| compound | symmetry | theory | remark | energy at which direct absorption first reaches 1 per micrometre [eV] | theoretical onset–gap separation (E_onset − E_gap) [eV] | energy at which direct absorption first reaches 10 per micrometre [eV] | direct absorption coefficient at 589 nm [per μm] | limiting efficiency of a 0.5-micrometre-thick solar cell based on the direct absorption spectrum [%] |
|---|---|---|---|---|---|---|---|---|
| BiGaSnO₅ | C2/c | r2SCAN shifted to the HSE06 gap | - | 3.77 | 0.62 | 4.03 | 0.00 | 0.7 |
| Fr₂CoO₃ | Cmcm | r2SCAN+U shifted to the HSE06 gap | - | 3.02 | 0.03 | 3.10 | 0.00 | 4.3 |
| Cs₂MoO₂S₂ | P2₁/c | r2SCAN+rVV10 shifted to the HSE06 gap | - | 3.48 | 0.14 | 3.54 | 0.00 | 1.4 |
| C₄H₇AsO₂S₂ | Fdd2 | r2SCAN+rVV10 shifted to the HSE06 gap | - | 4.39 | 0.02 | 4.45 | 0.00 | 0.0 |
| Ag2SO3 | P21/c | r2SCAN shifted to the HSE06 gap | - | 3.55 | 0.04 | 3.88 | 0.00 | 1.0 |
| ordered Sr₀.₅Ca₀.₅Al₂O₄ | Imm2 | r2SCAN shifted to the HSE06 gap | - | 6.58 | 0.54 | 7.25 | 0.00 | 0.0 |
| Y6FeSi2S14 | P3 | r2SCAN shifted to the HSE06 gap | - | 3.47 | 0.67 | 4.13 | 0.00 | 1.7 |
| lanthanum aluminate | C2/c | r2SCAN shifted to the HSE06 gap | - | 6.37 | 0.19 | 6.63 | 0.00 | 0.0 |
| BaSnO3 | P21/c | r2SCAN shifted to the HSE06 gap | - | 4.28 | 0.18 | 5.00 | 0.00 | 0.0 |
| FeThCl₆ | C2/c | r2SCAN+U+rVV10 shifted to the HSE06 gap | - | 4.61 | 0.84 | 5.35 | 0.00 | 0.0 |
| CsLu₂F₈ | Cmmm | r2SCAN shifted to the HSE06 gap | - | 3.81 | 0.31 | 4.90 | 0.00 | 0.4 |
| C7H15B10N | P-1 | r2SCAN+rVV10 shifted to the HSE06 gap | - | 5.35 | 0.06 | 5.77 | 0.00 | 0.0 |
| BaEr₂CoO₅ | Pnma | r2SCAN+U shifted to the HSE06 gap | 4f levels left out | 4.02 | 0.13 | 5.30 | 0.00 | 0.0 |
| KVCl₄ | I4₁/amd | r2SCAN+U+rVV10 shifted to the HSE06 gap | - | 3.48 | 0.05 | 3.81 | 0.00 | 1.3 |
| CaCoGe₂O₆ | C2/c | r2SCAN+U shifted to the HSE06 gap | - | 4.39 | 1.00 | 5.30 | 0.00 | 0.1 |
| K₃TaSe₄ | Pnma | r2SCAN+rVV10 shifted to the HSE06 gap | - | 3.28 | 0.23 | 3.40 | 0.00 | 2.4 |
| SrNiF₄ | P2₁/c | r2SCAN+U shifted to the HSE06 gap | - | 6.42 | 0.05 | 6.96 | 0.00 | 0.0 |
| BaReF₈ | P4/nmm | r2SCAN shifted to the HSE06 gap | - | 3.32 | 0.01 | 6.34 | 0.00 | 0.4 |
| CaTiO(PO₄) | C2/c | r2SCAN+U shifted to the HSE06 gap | - | 4.81 | 1.83 | 5.74 | 0.00 | 1.0 |
| C32H40N2O4 | P1 | r2SCAN+rVV10 shifted to the HSE06 gap | - | 3.86 | 0.01 | 3.86 | 0.00 | 0.1 |
| BaPb₂(CO₃)₂F₂ | R-3m | r2SCAN shifted to the HSE06 gap with spin–orbit coupling | - | 5.05 | 0.03 | 5.05 | 0.00 | 0.0 |
| Ho₂UO₆ | Immm | r2SCAN shifted to the HSE06 gap | 4f levels left out | 3.78 | 0.73 | 4.02 | 0.00 | 0.8 |
| Rb₂NpF₇ | C2/c | r2SCAN shifted to the HSE06 gap | - | 3.39 | 0.07 | 5.27 | 0.00 | 1.0 |
| Mg₃Ta₂O₈ | Cmce | r2SCAN shifted to the HSE06 gap | - | 6.73 | 0.43 | 6.95 | 0.00 | 0.0 |